compound  symmetry  system  functional  remark  isotropic ⁸⁷Sr hyperfine coupling a [MHz]  axial ⁸⁷Sr hyperfine coupling b (A∥ = a + 2b) [MHz]
HfZrO₄  Pc  defect pair of Hf-site Sr and Hf-site Sc (SrHf–ScHf), polar orthorhombic phase, Hf and Zr in alternate (001) planes, charge 0, spin 1/2, about C1 symmetry, nucleus: Sr with 8 O at 2.32 to 3.12 Å, part of the defect, 2.32 Å from the atom with the most spin  DD-PBE0 on HSE06 geometries  a lower, rearranged state exists; the isotropic part lacks core polarization  -19.1  -7.51